First-principles data

## lithium aluminide (space group Fd-3m), point defect N_i
RPBE + defect scattering theory results
remark: not checked against measurements; another form has nearly the same energy
residual resistivity in the dilute limit: 63.7 μΩ cm per at.%

## bare (001) surface of C54-TiSi2, O atom (bonded to H and C, and to Ti of the surface) of intact adsorbed CF3COOH, surface coverage 0.64 nm⁻²
r2SCAN on r2SCAN+rVV10 geometries results
remark: the thin slab distorts; the surface is metastable, as it has a lower form
Bader charge of O (ground state): -1.19 e
Bader charge of O (with the core hole, counting its charge): -0.84 e
adsorbate's gain of Bader electrons with the core hole (which overstates the charge transfer): 0.47